Simulation summary

CoFeSeTe, free-standing 2D crystal; DFT (PBE) (remark: doubtful); unit cell dimension a: 3.754 Å; unit cell dimension b: 3.763 Å; average nearest-neighbor distance ⟨dNN⟩: 2.338 Å; vertical height h between the lowest and highest atoms: 2.928 Å
HfZrSe4 (space group R-3m), +1% biaxial strain in the (0001) plane; DFT (PBEsol); unit cell dimension a: 5.004 Å; length of lattice vector c: 17.74 Å; density: 7.584 g/cc; average nearest-neighbor distance ⟨dNN⟩: 2.656 Å; shortest center-to-vertex distance in the Hf coordination polyhedron: 2.637 Å; longest Hf–neighbour distance in the first coordination sphere: 2.903 Å
hexagonal Ge3Si3N8 (space group #174), +3% biaxial strain in the (0001) plane; DFT (PBEsol); unit cell dimension a: 8.068 Å; length of lattice vector c: 2.961 Å; density: 4.120 g/cc; average nearest-neighbor distance ⟨dNN⟩: 1.792 Å; shortest center-to-vertex distance in the Ge coordination polyhedron: 1.838 Å; longest Ge–neighbour distance in the first coordination sphere: 1.897 Å
CdZnF4 (space group Cmmm), at 6 GPa; DFT (PBEsol); unit cell dimension a: 6.816 Å; unit cell dimension b: 6.842 Å; length of lattice vector c: 3.268 Å; density: 5.531 g/cc; average nearest-neighbor distance ⟨dNN⟩: 2.022 Å; shortest center-to-vertex distance in the F coordination polyhedron: 1.950 Å
BiSb (space group R3m); DFT-LDA; unit cell dimension a: 4.410 Å; length of lattice vector c: 11.27 Å; density: 8.683 g/cc; average nearest-neighbor distance ⟨dNN⟩: 2.989 Å; shortest Bi nearest-neighbor distance: 2.989 Å [experiment: BiSb (R-3m): density 8.392 g/cm³ (284.15 K, specific gravity of Bi-Sb alloy)]
rhombohedral Ga5As2Sb3 (space group #160); DFT (PBE); unit cell dimension a: 4.272 Å; length of lattice vector c: 52.19 Å; density: 5.216 g/cc; average nearest-neighbor distance ⟨dNN⟩: 2.578 Å; shortest center-to-vertex distance in the As coordination polyhedron: 2.484 Å; longest As–neighbour distance in the first coordination sphere: 2.577 Å
rhombohedral Cr2NbHf2N5 (space group #160), -1% biaxial strain in the (0001) plane; DFT-LDA; unit cell dimension a: 3.036 Å; length of lattice vector c: 36.33 Å; density: 10.72 g/cc; average nearest-neighbor distance ⟨dNN⟩: 2.107 Å; shortest center-to-vertex distance in the Hf coordination polyhedron: 2.169 Å; longest Hf–neighbour distance in the first coordination sphere: 2.212 Å
AgAuNi2F6 (space group Cmcm); PBE+U; unit cell dimension a: 7.911 Å; unit cell dimension b: 8.093 Å; length of lattice vector c: 7.942 Å
orthorhombic VTbB4 (space group #55); DFT (PBE); unit cell dimension a: 6.016 Å; unit cell dimension b: 11.65 Å; length of lattice vector c: 3.459 Å
orthorhombic W2V2CN3 (space group #25); DFT (PBEsol); unit cell dimension a: 2.750 Å; unit cell dimension b: 2.819 Å; length of lattice vector c: 9.669 Å; density: 11.60 g/cc; average nearest-neighbor distance ⟨dNN⟩: 2.106 Å; shortest center-to-vertex distance in the W coordination polyhedron: 2.100 Å
monoclinic PbS2O5 (space group #14), +2% biaxial strain in the (001) plane; DFT (PBEsol); unit cell dimension a: 4.564 Å; unit cell dimension b: 9.446 Å; length of lattice vector c: 11.98 Å; density: 4.779 g/cc; average nearest-neighbor distance ⟨dNN⟩: 1.652 Å; shortest center-to-vertex distance in the Pb coordination polyhedron: 2.478 Å
orthorhombic SnHfS4 (space group #65); DFT (PBEsol); unit cell dimension a: 8.452 Å; unit cell dimension b: 8.590 Å; length of lattice vector c: 3.718 Å; density: 5.235 g/cc; average nearest-neighbor distance ⟨dNN⟩: 2.498 Å; shortest center-to-vertex distance in the S coordination polyhedron: 2.490 Å
rhombohedral MoSi7C8 (space group #160); DFT (PBE); unit cell dimension a: 3.101 Å; length of lattice vector c: 62.25 Å; density: 3.733 g/cc; average nearest-neighbor distance ⟨dNN⟩: 1.903 Å; shortest center-to-vertex distance in the Si coordination polyhedron: 1.892 Å; longest Si–neighbour distance in the first coordination sphere: 1.917 Å
triclinic ReMn3O6 (space group #2); PBE+U; unit cell dimension a: 5.349 Å; unit cell dimension b: 5.462 Å; length of lattice vector c: 7.823 Å
tetragonal Sn2GeSi (space group #115), -1% uniaxial strain along [110]; r2SCAN meta-GGA; unit cell dimension a: 4.281 Å; length of lattice vector c: 6.070 Å; density: 5.047 g/cc; average nearest-neighbor distance ⟨dNN⟩: 2.617 Å; shortest center-to-vertex distance in the Si coordination polyhedron: 2.609 Å; longest Si–neighbour distance in the first coordination sphere: 2.609 Å
hexagonal LiNa5Se6 (space group #189), +0.8% uniaxial strain along [001]; DFT (PBEsol); unit cell dimension a: 7.844 Å; length of lattice vector c: 5.487 Å; density: 3.364 g/cc; average nearest-neighbor distance ⟨dNN⟩: 2.706 Å; shortest center-to-vertex distance in the Na coordination polyhedron: 2.951 Å; longest Na–neighbour distance in the first coordination sphere: 3.087 Å
Ru3NiCuAl3 (space group Amm2), -0.5% biaxial strain in the (001) plane; DFT (PBE); unit cell dimension a: 3.000 Å; unit cell dimension b: 8.320 Å; length of lattice vector c: 8.339 Å; density: 8.079 g/cc; average nearest-neighbor distance ⟨dNN⟩: 2.546 Å; shortest center-to-vertex distance in the Ru coordination polyhedron: 2.558 Å
vacancy-ordered double perovskite Cs2TeCl6; r2SCAN meta-GGA; unit cell dimension a: 10.57 Å; density: 3.406 g/cc; average nearest-neighbor distance ⟨dNN⟩: 2.820 Å; shortest center-to-vertex distance in the Cs coordination polyhedron: 3.739 Å; longest Cs–neighbour distance in the first coordination sphere: 3.739 Å [experiment: a = 10.447 Å (cubic, X-ray diffraction), density 3.5 g/cm³ (K2PtCl6 type, 298 K, pycnometry in CCl4)]
TiSiO4 (space group F-43m); DFT (PBE); unit cell dimension a: 7.951 Å; density: 1.849 g/cc; average nearest-neighbor distance ⟨dNN⟩: 1.662 Å; shortest center-to-vertex distance in the Ti coordination polyhedron: 1.810 Å; longest Ti–neighbour distance in the first coordination sphere: 1.810 Å
BaGeO3 (space group P63/mmc); DFT (PBEsol); unit cell dimension a: 5.712 Å; length of lattice vector c: 4.919 Å; density: 6.163 g/cc; average nearest-neighbor distance ⟨dNN⟩: 2.107 Å; shortest Ba nearest-neighbor distance: 2.862 Å [experiment: BaGeO3 (hexagonal): density 4.73 g/cm³]
rhombohedral ZrTiO4 (space group #166); DFT (PBEsol); unit cell dimension a: 3.508 Å; length of lattice vector c: 16.80 Å; density: 5.649 g/cc; average nearest-neighbor distance ⟨dNN⟩: 2.088 Å; shortest center-to-vertex distance in the Ti coordination polyhedron: 2.044 Å; longest Ti–neighbour distance in the first coordination sphere: 2.118 Å [experiment: ZrTiO4 (orthorhombic, Pbcn): density 5.15 g/cm³ (theoretical density from unit cell)]
trigonal PbGe5C2 (space group #156), at 4 GPa; DFT (PBEsol); unit cell dimension a: 3.238 Å; length of lattice vector c: 14.85 Å; density: 7.319 g/cc; average nearest-neighbor distance ⟨dNN⟩: 2.213 Å; shortest center-to-vertex distance in the Pb coordination polyhedron: 2.869 Å; longest Pb–neighbour distance in the first coordination sphere: 3.238 Å
InAlPAs (space group Pmm2), at 1 GPa; DFT (PBE); unit cell dimension a: 4.087 Å; unit cell dimension b: 4.117 Å; length of lattice vector c: 5.815 Å; density: 4.204 g/cc; average nearest-neighbor distance ⟨dNN⟩: 2.463 Å; shortest center-to-vertex distance in the In coordination polyhedron: 2.564 Å
Na2In2S3 (space group C2/m); DFT (PBE); unit cell dimension a: 6.941 Å; unit cell dimension b: 12.01 Å; length of lattice vector c: 8.860 Å; density: 3.459 g/cc; average nearest-neighbor distance ⟨dNN⟩: 2.681 Å; interaxial angle β in the conventional cell: 104.8 degrees